DFT results

r2SCAN gives monoclinic BiSb3 (space group P2/m, monoclinic) a bulk modulus of 32 GPa.